* amorphous 1:3:6 indium-gallium-zinc oxide, O atom (bonded to 1 In, 1 Ga and 1 Zn; 3.71 Å from the defect) at an O vacancy holding one H (charge -1; as H on metal; the missing O was bonded to 2 In, 1 Ga and 1 Zn; nearest metals In at 2.0 Å, Zn at 2.0 Å, Ga at 2.5 Å, In at 2.6 Å and Zn at 3.1 Å): HSE06 on r2SCAN geometries (remark: such values missed their lab check; a learned potential made the glass; the structure isn't a minimum in HSE06; metals trap two of the electrons, and in HSE06 such forms are almost never as stable as charge +1; includes a lasting rearrangement of the glass) ¹⁷O C_Q 6.28 MHz
* amorphous In-Zn oxide (In:Zn = 1:2), O atom (neighbours Zn at 2.00 Å (which has 4 O), In at 2.05 Å (5 O), In at 2.10 Å (5 O); 2.54 Å from the defect) at an O vacancy holding one H (charge +1; as H on metal; the missing O was bonded to 2 In and 2 Zn; nearest metals Zn at 2.0 Å, Zn at 2.1 Å, In at 2.1 Å, In at 2.4 Å and Zn at 3.4 Å): HSE06 on r2SCAN geometries (remark: such values missed their lab check; a learned potential made the glass) ¹⁷O C_Q 5.90 MHz, electric field gradient asymmetry parameter 0.56
* a-InGaZnO4 at a low density of 5.53 g/cm³, O atom (bonded to 1 Ga and 3 Zn; to 1 Ga and 2 Zn without the defect; 2.98 Å from the defect) at interstitial H (charge -1; as a hydroxyl; nearest metals Zn at 2.3 Å, In at 2.6 Å, Zn at 2.9 Å, In at 2.9 Å and Ga at 2.9 Å): r2SCAN (remark: such values missed their lab check; a learned potential made the glass; metals trap two of the electrons, and in HSE06 such forms are almost never as stable as charge +1) ¹⁷O C_Q 2.73 MHz, electric field gradient asymmetry parameter 0.45
* amorphous Ga-Zn-O with Ga:Zn = 1:5, O atom (bonded to 4 Zn; 3.00 Å from the defect) at an O vacancy (charge 0; the missing O was bonded to 4 Zn; nearest metals Zn at 1.5 Å, Zn at 1.7 Å, Zn at 2.0 Å, Zn at 2.1 Å and Zn at 2.8 Å): LAK on r2SCAN geometries (remark: such values missed their lab check; a learned potential made the glass) ¹⁷O C_Q 2.20 MHz
* amorphous In-Ga-O with In:Ga = 1:5, O atom (bonded to 1 In and 2 Ga; 2.55 Å from the defect) at interstitial H (charge -1; as H on metal; nearest metals Ga at 1.7 Å, In at 2.3 Å, Ga at 2.5 Å, In at 2.8 Å and In at 3.1 Å): HSE06 on r2SCAN geometries (remark: such values missed their lab check; a learned potential made the glass; usually not the lowest form at this charge) ¹⁷O C_Q 3.81 MHz
* amorphous In-Ga-Zn oxide (In:Ga:Zn = 2:1:3), O atom (bonded to 2 In and 3 Zn; to 2 In and 2 Zn without the defect; 3.07 Å from the defect) at an O vacancy holding two H (charge 0; as two H on metals; the missing O was bonded to 1 In and 2 Zn; nearest metals Zn at 2.2 Å, In at 2.2 Å, Zn at 2.4 Å, In at 2.9 Å and Zn at 3.2 Å): LAK on r2SCAN geometries (remark: such values missed their lab check; a learned potential made the glass; the sign means little, as η is near 1) ¹⁷O C_Q -1.93 MHz
* amorphous Ga-Zn-O with Ga:Zn = 1:1, O atom (neighbours Ga at 1.86 Å (which has 4 O), Ga at 1.94 Å (3 O), Zn at 1.94 Å (4 O); 3.08 Å from the defect) at an O vacancy (charge 0; the missing O was bonded to 1 Ga and 2 Zn; nearest metals Ga at 1.4 Å, Zn at 1.6 Å, Zn at 2.2 Å, Ga at 3.1 Å and Ga at 3.5 Å): LAK on r2SCAN geometries (remark: such values missed their lab check; a learned potential made the glass) ¹⁷O C_Q 3.80 MHz, electric field gradient asymmetry parameter 0.74
* amorphous 5:1:3 indium-gallium-zinc oxide, O atom (bonded to 1 In and 3 Zn; to 2 In and 2 Zn without the defect; 3.39 Å from the defect) at interstitial H (charge -1; as a hydroxyl; nearest metals Zn at 2.4 Å, Zn at 2.5 Å, In at 2.5 Å, In at 2.9 Å and In at 3.3 Å): r2SCAN (remark: such values missed their lab check; a learned potential made the glass; it may ionize in a larger cell; metals trap two of the electrons, and in HSE06 such forms are almost never as stable as charge +1; includes a lasting rearrangement of the glass) ¹⁷O C_Q -2.44 MHz, electric field gradient asymmetry parameter 0.60
* amorphous In-Ga oxide (In:Ga = 2:1), O atom (bonded to 2 In and 2 Ga; 3.65 Å from the defect) at an O vacancy holding two H (charge +2; as one H on metal and a hydroxyl; the missing O was bonded to 4 In; nearest metals In at 2.1 Å, In at 2.2 Å, In at 2.3 Å, In at 2.6 Å and In at 3.6 Å): r2SCAN (remark: such values missed their lab check; a learned potential made the glass) ¹⁷O C_Q -2.47 MHz, electric field gradient asymmetry parameter 0.79
* amorphous 4:1:1 indium-gallium-zinc oxide, O atom (bonded to 4 In at 2.16 to 2.26 Å), non-defective cell, melt-quench realization 2: LAK on r2SCAN geometries (remark: such values missed their lab check; a learned potential made the glass) ¹⁷O C_Q 1.71 MHz
* amorphous 3:2:1 indium-gallium-zinc oxide, O atom (bonded to 2 In and 1 Ga at 1.83 to 2.12 Å), non-defective cell, melt-quench realization 2: HSE06 on r2SCAN geometries (remark: such values missed their lab check; a learned potential made the glass) ¹⁷O C_Q 6.01 MHz
* amorphous Ga2O3, O atom (bonded to 3 Ga at 1.82 to 1.91 Å) (the higher in coupling of 2 such), defect-free, quenched sample 2: r2SCAN (remark: such values missed their lab check; a learned potential made the glass) ¹⁷O C_Q 5.13 MHz, electric field gradient asymmetry parameter 0.71
* amorphous In-Ga-O with In:Ga = 1:2, O atom (bonded to 2 In and 2 Ga; 2.61 Å from the defect) at an O vacancy (charge 0; the missing O was bonded to 1 In and 3 Ga; nearest metals In at 1.8 Å, Ga at 1.9 Å, Ga at 2.3 Å, Ga at 2.3 Å and Ga at 3.2 Å): HSE06 on r2SCAN geometries (remark: such values missed their lab check; a learned potential made the glass) ¹⁷O C_Q 2.32 MHz
* amorphous In-Ga-Zn oxide (In:Ga:Zn = 10:1:1), O atom (bonded to 2 In and 1 Ga at 1.80 to 2.16 Å), defect-free, quenched sample 4: r2SCAN (remark: such values missed their lab check; a learned potential made the glass) ¹⁷O C_Q 4.75 MHz, electric field gradient asymmetry parameter 0.57
* amorphous Ga-Zn-O with Ga:Zn = 1:2, O atom (bonded to 1 Ga and 2 Zn; to 1 Ga and 3 Zn without the defect; 2.76 Å from the defect) at interstitial H (charge -1; as a hydroxyl; nearest metals Ga at 2.4 Å, Zn at 2.5 Å, Zn at 2.5 Å, Zn at 2.6 Å and Zn at 3.0 Å): r2SCAN (remark: such values missed their lab check; a learned potential made the glass; it may ionize in a larger cell; metals trap two of the electrons, and in HSE06 such forms are almost never as stable as charge +1) ¹⁷O C_Q 3.81 MHz, electric field gradient asymmetry parameter 0.25
* amorphous In-Ga-Zn oxide (In:Ga:Zn = 2:1:1), O atom (bonded to 3 In and 1 Ga; 3.90 Å from the defect) at interstitial H (charge -1; as a hydroxyl; nearest metals In at 2.6 Å, In at 2.7 Å, Zn at 2.8 Å, Ga at 2.8 Å and Zn at 3.2 Å): r2SCAN (remark: such values missed their lab check; a learned potential made the glass; it may ionize in a larger cell; metals trap two of the electrons, and in HSE06 such forms are almost never as stable as charge +1) ¹⁷O C_Q 1.74 MHz, electric field gradient asymmetry parameter 0.74
* amorphous 4:2:3 indium-gallium-zinc oxide, O atom (bonded to 2 Ga and 1 Zn at 1.88 to 2.06 Å), non-defective cell, melt-quench realization 6: HSE06 on r2SCAN geometries (remark: such values missed their lab check; a learned potential made the glass) ¹⁷O C_Q 3.47 MHz
* amorphous In-Zn-O with In:Zn = 1:5, O atom (bonded to 4 Zn; 3.59 Å from the defect) at an O vacancy holding one H (charge +1; as H on metal; the missing O was bonded to 1 In and 3 Zn; nearest metals Zn at 1.9 Å, Zn at 2.0 Å, In at 2.4 Å, Zn at 2.8 Å and Zn at 3.1 Å): HSE06 on r2SCAN geometries (remark: such values missed their lab check; a learned potential made the glass) ¹⁷O C_Q 3.23 MHz
* amorphous In-Ga-O with In:Ga = 3:1, O atom (bonded to 3 In at 2.13 to 2.20 Å), non-defective cell, melt-quench realization 4: HSE06 on r2SCAN geometries (remark: such values missed their lab check; a learned potential made the glass) ¹⁷O C_Q -3.70 MHz
* amorphous 2:2:1 indium-gallium-zinc oxide, O atom (bonded to 1 In, 2 Ga and 1 Zn at 1.82 to 2.25 Å), non-defective cell, melt-quench realization 7: r2SCAN (remark: such values missed their lab check; a learned potential made the glass) ¹⁷O C_Q 3.85 MHz, electric field gradient asymmetry parameter 0.69
* amorphous In-Ga-Zn oxide (In:Ga:Zn = 3:1:2), O atom (bonded to 2 In and 1 Ga at 1.84 to 2.10 Å), defect-free, quenched sample 4: r2SCAN with semicore states (remark: such values missed their lab check; a learned potential made the glass) ¹⁷O C_Q 4.87 MHz
* amorphous In-Ga-Zn oxide (In:Ga:Zn = 1:1:2), O atom (bonded to 2 In and 2 Zn at 1.92 to 2.30 Å), defect-free, quenched sample 6: LAK on r2SCAN geometries (remark: such values missed their lab check; a learned potential made the glass) ¹⁷O C_Q -2.01 MHz
* amorphous In-Ga-Zn oxide (In:Ga:Zn = 1:4:1), O atom (bonded to 2 In and 2 Ga; 3.34 Å from the defect) at interstitial H (charge +1; as a hydroxyl; nearest metals Ga at 2.5 Å, Ga at 2.5 Å, Ga at 2.7 Å, Ga at 2.7 Å and Ga at 2.8 Å): HSE06 on r2SCAN geometries (remark: such values missed their lab check; a learned potential made the glass; the sign means little, as η is near 1) ¹⁷O C_Q 2.11 MHz
* amorphous 2:3:1 indium-gallium-zinc oxide, O atom (bonded to 2 In, 1 Ga and 1 Zn; 3.42 Å from the defect) at an O vacancy (charge +2; the missing O was bonded to 1 In and 2 Ga; nearest metals Ga at 2.2 Å, In at 2.3 Å, Ga at 2.4 Å, Ga at 3.4 Å and Zn at 3.5 Å): r2SCAN (remark: such values missed their lab check; a learned potential made the glass) ¹⁷O C_Q -2.98 MHz, electric field gradient asymmetry parameter 0.43
* In2O3 in the amorphous phase, O atom (bonded to 4 In at 2.10 to 2.23 Å) (the higher in coupling of 2 such), non-defective cell, melt-quench realization 2: r2SCAN with semicore states (remark: such values missed their lab check; a learned potential made the glass) ¹⁷O C_Q 2.30 MHz
* amorphous 5:1:6 indium-gallium-zinc oxide, O atom (of a hydroxyl; neighbours In at 2.15 Å (which has 5 O), In at 2.20 Å (6 O), Zn at 2.27 Å (5 O); H at 0.973 Å; 0.97 Å from the defect) at interstitial H (charge +1; as a hydroxyl; nearest metals Zn at 2.3 Å, In at 2.4 Å, In at 2.5 Å, Zn at 2.6 Å and In at 3.0 Å): HSE06 on r2SCAN geometries (remark: such values missed their lab check; a learned potential made the glass) ¹⁷O C_Q -5.22 MHz, electric field gradient asymmetry parameter 0.17